Computed values

Calculations on a neutral Sn-on-Ge antisite (site 1 of 2) in SnGeSiN4 in Pm, No. 6 (28-atom cell) with HSE06@PBE yield a calculated width of the largest electronic gap close to E_F of 2.641 eV and a calculated energy separation between the highest filled and lowest empty states of 2.641 eV.